Formula  Symmetry  System  Method  Remark  Result
bare wurtzite ZnO(10-10)  -  ordered monolayer of the phosphonic acid C12H27O3P (R-PO(OH)2 → RPO3H* + H*, R = dodecyl, H* on a surface anion), coverage 2.39 molecules nm⁻², 2 per surface cell  r²SCAN+rVV10 on rev-vdW-DF2 geometries  not checked against measurements  reaction energy per molecule (from the uncoated surface and the gas, negative if favourable) -4.36 eV
clean (111) surface of copper  -  reaction [C2HN3]H* + RuO4 → [C2HN3]ORuO2(OH)* at a full inhibitor layer of 1,2,4-triazole (bound by triazole → C2H2N3* + ½ H2; 5.4 per nm²), 10 Pa gas pressure, 1.48 nm² cell  transition-state theory on rev-vdW-DF2//r²SCAN+rVV10  not checked against measurements; from a constrained structure, not a true saddle; with estimated vibrations  log10 of the net rate per site in s⁻¹, ignoring competing reactions (150 °C) -10.8; log10 of the net rate per site in s⁻¹, ignoring competing reactions (250 °C) -8.6; log10 of the net rate per site in s⁻¹, ignoring competing reactions (350 °C) -7.1
amorphous Al2O3 with 7.2 OH/nm²  -  reaction O-H* + MoO2Cl2 → O-MoO2Cl* + HCl at a full inhibitor layer of pyridine (bound by pyridine → pyridine*; 0.9 per nm²), 10 Pa gas pressure, 1.11 nm² cell  transition-state theory on ωB97M-V//r²SCAN+rVV10  not checked against measurements; one patch of a glass that a learned potential made; the slab has a lower form; with estimated vibrations  Arrhenius activation energy of the reaction from the adsorbed state (400 °C) 1.01 eV; log10 of the rate constant of the reaction from the adsorbed state in s⁻¹ (400 °C) 5.7; log10 of the reaction probability per collision (400 °C) 0.0
rhodium  Fm-3m, No. 225  isolated 3.08 nm thick (111) slab, decomposed using atomic-sphere projections, conduction along [10-1] at 300 K, film of 14 atomic planes  r²SCAN  magnetic here, unlike the bulk, perhaps spuriously; functionals differ widely on its moments  share of the ballistic conductance (layer 1 from the top) 7.9 %; share of the ballistic conductance (layer 2 from the top) 7.6 %; share of the ballistic conductance (layer 3 from the top) 6.5 %; share of the ballistic conductance (layer 4 from the top) 6.8 %; share of the ballistic conductance (layer 5 from the top) 7.1 %; share of the ballistic conductance (layer 6 from the top) 7.1 %
amorphous Ta2O5 with 4.7 OH/nm²  -  reaction HfCp(OMe)3 → Hf(C5H5)(OMe)2* + OMe* (HfCp(OMe)3 = (cyclopentadienyl)trimethoxohafnium), cell footprint 1.27 nm²  r²SCAN+rVV10  this method missed its lab check on barriers; crowded by its periodic images; includes a rearrangement of the surface; one patch of a glass that a learned potential made; the saddle may be that of another motion; the slab has a lower form  activation barrier (from the adsorbed state) 0.73 eV
amorphous SiO2 with 4.1 OH/nm²  -  HfCl4 adsorbed on a full inhibitor layer of dichlorodimethylsilane (bound by SiMe2Cl2 + H* → SiC2H6Cl* + HCl; 2.8 per nm²), less one molecule per cell,, 10 Pa gas pressure, 1.45 nm² cell  transition-state theory on HSE06-D3(BJ)//r²SCAN+rVV10  not checked against measurements; one patch of a glass that a learned potential made; the slab has a lower form; with estimated vibrations  log10 of the equilibrium fractional coverage by the intact molecule, ignoring reactions (250 °C) -3.6
ditungsten nitride  I4_1/amd, No. 141  DFT-r2SCAN optimised crystal structure  GGA-PBEsol  the lattice has imaginary phonons at 295 K in one or more functionals  mean Fermi velocity 5.32 ×10⁵ m/s
vapor-phase abstraction reaction of MoO2Cl2 with hydrogen atoms producing MoO2Cl and HCl  -  -  ωB97X-D3(BJ)  -  activation entropy at 298 K and 1 bar (from separated reactants, doublet path) -95.8 J/(mol K); zero-point contribution to the activation enthalpy (from separated reactants, doublet path) 5.6 kJ/mol
gas-phase reaction SiHClI2⁻ → SiHI2⁻ + Cl  -  -  ωB97M-V//ωB97X-D3(BJ)  not checked against measurements  dissociation energy at 0 K 2.94 eV
the reaction AlHCl* → AlH* + Cl* on Ni(111)  -  -  rev-vdW-DF2  this method missed its lab check  activation barrier from the adsorbed reactant 0.08 eV
the gas-phase reaction Ta(NtBu)(OiPr)3 → Ta(NtBu)H(OiPr)2 + Me2CO  -  -  transition-state theory on ωB97M-V//PBE0-D3(BJ)  not checked against measurements; the saddle lies below the separated products  log10 of the high-pressure rate constant in s⁻¹ (200 °C) -7.5; log10 of the high-pressure rate constant in s⁻¹ (300 °C) -3.7; log10 of the high-pressure rate constant in s⁻¹ (400 °C) -1.0
short-circuited TiN(111)/wz-Zn0.67Mg0.33O(0001)/TiN(111) heterostructure with each electrode terminated by its N plane  -  8-cation-plane alloy film, zigzag-chain minority-cation order, TiN (rock salt) strained to match, abrupt contacts, single-domain state, planes indexed from the contact P points away from  r²SCAN+rVV10  not checked against measurements; the electrode is strained by up to 6.1%; an electrode reconstructed  density of states at the Fermi level in cation plane 7 0.00065 per eV per cation; density of states at the Fermi level in cation plane 8 0.0042 per eV per cation
the gas-phase dissociative electron attachment e⁻ + LaMe2(OH) → LaMe2⁻ + OH  -  -  r²SCAN-D4//ωB97X-D3(BJ)  not checked against measurements  thermochemical threshold energy at 0 K 4.53 eV
the reaction Mo(Cp)* + O* → Mo* + cyclo[CH(O)CHCHCHCH]* on Mo(321)  -  -  RPBE//rev-vdW-DF2  only an estimate, as no saddle converged  activation barrier from the separately adsorbed reactants 2.23 eV
amorphous Si3N4 with 4.3×10¹⁴ cm⁻² NH2 and 4.3×10¹⁴ cm⁻² NH  -  reaction N-H* + Ru(EtCp)(dmpd) → N-Ru(EtCp)* + Hdmpd (Ru(EtCp)(dmpd) = (2,4-dimethylpentadienyl)(ethylcyclopentadienyl)ruthenium) at a full inhibitor layer of acetic acid (bound by AcOH + NH2* → C2H3O2* + NH3; 4.3 per nm²), less one molecule per cell,, cell footprint 1.16 nm²  r²SCAN+rVV10  not checked against measurements; from a constrained structure, not a true saddle; its edge-sharing tetrahedra may be unusually reactive; one patch of a glass that a learned potential made; the slab has a lower form  transition-state energy (relative to the separated reactants) 2.16 eV; activation barrier (from the adsorbed state) 3.17 eV; shift of the transition-state energy by the inhibitor (inhibited less uninhibited surface, each at its best site) 1.85 eV
LiMg2Tl  Fm-3m  r2SCAN structure  LAK + Boltzmann transport with a constant relaxation time  the same calculation in r2SCAN missed its lab check on Hall coefficients for a constant mean free path; the lattice has imaginary phonons at 295 K in one or more functionals  ordinary weak-field Hall coefficient at 295 K (negative if electron-like) 7.54 ×10⁻¹⁰ m³/C
gaseous NF2⁻  -  singlet, anion of: nitrogen difluoride  ωB97X-D3(BJ)  -  N-F distance (center to ligand) 1.480 Å; F-N-F angle 100 degrees
amorphous indium gallium zinc oxide with an atomic ratio of In:Ga:Zn = 1:1:2  -  O atom (neighbours Ga at 1.86 Å (which has 4 O), Zn at 2.09 Å (3 O), In at 2.12 Å (6 O), Zn at 2.13 Å (4 O); 3.5 Å from the defect) at an O vacancy (charge 0; the missing O was bonded to 3 In and 1 Zn; nearest metals In at 1.8 Å, Zn at 1.8 Å, In at 2.2 Å, In at 2.9 Å and Zn at 3.7 Å)  LAK ΔSCF on r²SCAN geometries  not checked against measurements; a learned potential made the glass  core-level O 1s binding-energy shift (relative to its element's mean in the defect-free film) 0.07 eV
zircon (ZrSiO4)  -  V_{Zr} center, q = -4  r²SCAN  such values missed their lab check; the frozen core may make Si's shifts 10 to 20% too large  initial-state Si 2p binding-energy shift from the perfect crystal (mean over 2 atoms 3.0 Å from the defect's centre) -1.50 eV; initial-state Si 2p binding-energy shift from the perfect crystal (mean over 2 atoms 3.7 Å from the defect's centre) -1.39 eV
atomic F adsorbed on N-terminated ε-TaN(10-11)  -  -  detailed balance with unit sticking on RPBE//rev-vdW-DF2  the same calculation in rev-vdW-DF2 missed its lab check on binding energies  log10 of the desorption rate constant in s⁻¹ (200 °C) -47.2; log10 of the desorption rate constant in s⁻¹ (300 °C) -36.5; log10 of the desorption rate constant in s⁻¹ (400 °C) -28.9
InGaZnO4  P2/m  Ga on Zn's site next to N on O's site, Ga and Zn ordered in rows, charge +1, spin 1/2, on the O site with 2 Ga and 2 Zn at a mean 2.03 Å, about Cs symmetry, nucleus: In with 6 O at 2.14 to 2.22 Å, 3.22 Å from the atom with the most spin  PBEsol on HSE06 geometries  -  quadrupole coupling eQVzz/h of ¹¹⁵In 133 MHz; net spin on the atom (in its Voronoi cell) -0.001 electrons
bare TiN(100) versus amorphous SiO2 with 4.1 OH per nm²  -  initial uptake of tricarbonyl(trimethylenemethane)ruthenium after the inhibitor ethanol (100 Pa; a full layer wherever it stays), precursor at 10 Pa  transition-state theory on optB88-vdW//r²SCAN+rVV10 (no better than guessing on published processes)  r2SCAN+rVV10 missed its lab check on sticking probabilities; first steps on ideal surfaces, not a film's selectivity; one patch of a glass that a learned potential made; the reference surface relaxed to a lower form; the slab has a lower form; this approach missed its lab check on selectivity; uptake on TiN(100) may be too low  log10 of the uptake rate on TiN(100) over that on SiO2 (150 °C) -23.9
gas-phase reaction Ca(dmp)2 → Ca(dmp) + dmp  -  dmp: 3-dimethylaminopropyl  PBE0-D3(BJ)  not checked against measurements  bond dissociation enthalpy at 298 K 261.0 kJ/mol; reaction entropy at 298 K and 1 bar 204 J/(mol K)
Si(100) (2×1) surface with two H per dimer, one on each dimer atom  -  reaction Si-H* + AlMe3 → Si-AlMe2* + CH4 (ligand exchange on a hydrogen-ended surface), cell cross-section 1.18 nm² parallel to the surface  HSE06-D3(BJ)//r²SCAN+rVV10  not checked against measurements  adsorption energy before reaction (negative if bound) -0.61 eV; reaction energy (from the separated reactants to the separated products) -0.87 eV; reaction energy (from the separated reactants to the adsorbed products, before desorption) -1.09 eV; desorption energy of the gaseous product 0.22 eV
PO* → O* + P* on Al/Ni-terminated NiAl(110)  -  -  r²SCAN+rVV10//rev-vdW-DF2  the same calculation in rev-vdW-DF2 missed its lab check  activation barrier from the adsorbed reactant 0.19 eV
the aqueous cleavage of the Ge-H bond of Ge(GeH3)(OH)2-H (a cluster model of germanium) by OH⁻  -  3 further explicit waters, etchant at 1 mol/L, associative path  r²SCAN-D4/SMD//B3LYP-D4  this method missed its lab check; ωB97M-V's barriers for Ge and SiGe are far above those from measured etch rates  Gibbs energy barrier at 25 °C (largest rise from the reactants or any minimum reached first) 85.3 kJ/mol; log10 of the Eyring rate per bond in s⁻¹ (25 °C, 1 mol/L of etchant) -2.2
molecular N2 trapped interstitially in an amorphous In/Ga/Zn oxide, In:Ga:Zn = 2:1:1  -  avg. of sites next to voids, E_C − E_F = 0, ref. N2(g)  HISS  a learned potential made the glass; not checked against measurements; without dispersion  formation energy (charge 0) 1.11 eV
Hf0.5Zr0.5O2:Ba (Pca2₁, 3.12% cation-site substitution, 1.56% of O sites vacant for charge balance)  -  (001) film, ε_xx = ε_yy = +2%, single SQS cell (Zr16Hf15BaO63)  r²SCAN+rVV10  -  mean Born effective charge of Ba 2.83 e; mean Born effective charge of Hf 5.23 e; mean Born effective charge of Zr 5.29 e; mean Born effective charge of O -2.64 e
adsorbate-free anatase TiO2(101)  -  ordered monolayer of the carboxylic acid C9H18O2 (R-COOH → RCOO* + H*, R = octyl, H* on a surface anion), coverage 3.45 molecules nm⁻², 2 per surface cell  r²SCAN+rVV10 on rev-vdW-DF2 geometries  not checked against measurements; protons moved, so the layer isn't quite the equation's product  reaction energy per molecule (from the uncoated surface and the gas, negative if favourable) -1.98 eV
H-covered Ge(001)-2×1, with its top layer of Si  -  band of the wag of SiH2 bonded to two Ge (2 modes per cell) at the reacting site before the step H* + H* → H2(g) (with both atoms from the first of two neighbouring top atoms that aren't dimerised (SiH-H and SiH-H); each site atom also has an outer H), cell covering 2.6 square nanometres  GGA-PBEsol  not checked against measurements  infrared intensity (per cell, field normal to the surface) 0.0 km/mol
a free-standing (010) film of 6 cation layers cut from monoclinic (P21/c) ZrO2  -  bare  one-shot HSE06 on r²SCAN+rVV10 orbitals and geometries  this method missed its lab check; the k-mesh can miss a band edge  ionisation energy (from the bulk band edge, mean of both faces) 8.81 eV
nickel monosilicide  Pnma, No. 62  isolated 0.84 nm thick (001) slab, 12-atomic-layer slab, Si-terminated on both sides, unrelaxed spacing of 0.59 Å to the subsurface Ni layer, ordered Cl adlayer of 5.9 atoms/nm² on the top surface  PBEsol on rescaled r²SCAN geometries  not checked against measurements  adsorption energy per Cl atom (against ½ Cl2, negative if bound, without zero-point energy) -2.27 eV